Simulation summary

TiW2Al2 (space group P4/mbm) | GGA-PBEsol | bulk modulus B0: 192 GPa
MnFe5Ga6 (space group Immm, orthorhombic) | PET-OMat-S (machine-learned potential) (remark: not the ground state) | bulk modulus B0: 96 GPa
TaW3 (space group Immm, orthorhombic) | PET-OMAD-S (machine-learned potential) | bulk modulus B0: 264 GPa
ordered In0.2Al0.8P0.2As0.8 (space group Imm2, orthorhombic) | r²SCAN | bulk modulus B0: 75 GPa
Hf2Si (space group P-62m, hexagonal) | BEEF-vdW | bulk modulus B0: 143 GPa
Al7As5Sb2 (space group R3m, rhombohedral) | PET-OMAD-S+D3(BJ) (machine-learned potential) | bulk modulus B0: 66 GPa
ZnPb3S4 (space group R-3m, rhombohedral) | PET-OMAD-S (machine-learned potential) | bulk modulus B0: 60 GPa
Hf2TaWS8 (space group P3m1) | r2SCAN+rVV10 | bulk modulus B0: 44 GPa
Cr4Zn2CAs (space group P-3m1, trigonal) | PET-OMat-S (machine-learned potential) | bulk modulus B0: 178 GPa
Ni4Ag5 (space group I4/mmm, tetragonal) | r²SCAN | bulk modulus B0: 127 GPa
Rb2GeClBr3 (space group Immm, orthorhombic) | GGA-PBEsol | bulk modulus B0: 19 GPa
In6PAs5 (space group C222, orthorhombic) | GFN1-xTB (tight binding) | bulk modulus B0: 55 GPa
CsIrS2 (space group P63/mmc) | BEEF-vdW | bulk modulus B0: 66 GPa
LuAuO2 (space group R-3m, rhombohedral) | GGA-PBEsol | bulk modulus B0: 133 GPa
Mo4GeC2P (space group P-6m2, hexagonal) | PET-OMat-S (machine-learned potential) | bulk modulus B0: 209 GPa
C8H9N3O2Se2 (space group P-1) | rVV10 | bulk modulus B0: 15 GPa
SnCd2STe2 (space group P-3m1) | PET-OMat-S (machine-learned potential) | bulk modulus B0: 49 GPa
OsFeP2 (space group P21/m, monoclinic) | PET-OMat-S (machine-learned potential) | bulk modulus B0: 211 GPa
NbTe (space group P63/mmc, hexagonal) | r²SCAN | bulk modulus B0: 123 GPa
CaAgPb2 (space group P4/nmm, tetragonal) | HSE | bulk modulus B0: 42 GPa
LaPtGe2Si (space group I4mm) | rev-vdW-DF2 | bulk modulus B0: 100 GPa
Ti3Ru (space group Pm-3n) | PET-MAD-S 1.6 (machine-learned potential) (remark: doubtful: the cell is unstable against strain in DFT) | bulk modulus B0: 140 GPa
ordered Cd0.25Zn0.75S0.5Se0.5 (space group Cmm2, orthorhombic), in the PbZn3S2Se2 lattice | MACE-MPA-0 (machine-learned potential) | bulk modulus B0: 38 GPa
Ta2CoNiSi2 (space group R-3m) | PET-OMat-S (machine-learned potential) | bulk modulus B0: 165 GPa
Co2PdSe4 (space group P1, triclinic), ordered, space group P1 | MACE-MPA-0 (machine-learned potential) | bulk modulus B0: 75 GPa
Co5Ti6 (space group Immm, orthorhombic) | GGA-PBEsol | bulk modulus B0: 172 GPa
La3Au2Pb4 (space group C2/m, monoclinic) | GGA-PBEsol | bulk modulus B0: 52 GPa
Pb3Sn2ZnTe6 (space group C2/m, monoclinic) | MACE-MPA-0 (machine-learned potential) | bulk modulus B0: 28 GPa
NbV2As (space group Cmcm) | PET-MAD-S 1.6 (machine-learned potential) | bulk modulus B0: 182 GPa
Rh3Ni2Cu (space group P3m1, trigonal) | PET-OMat-S (machine-learned potential) | bulk modulus B0: 202 GPa
ZnSiO3 (space group Amm2, orthorhombic) | SevenNet-0 (machine-learned potential) | bulk modulus B0: 98 GPa [experiment: ZnSiO3 (high-pressure P21/c clinopyroxene): bulk modulus = 68 GPa (high-pressure phase, K0 referred to zero pressure)]
LuHfN2 (space group R-3m, rhombohedral) | PET-OMat-S (machine-learned potential) | bulk modulus B0: 215 GPa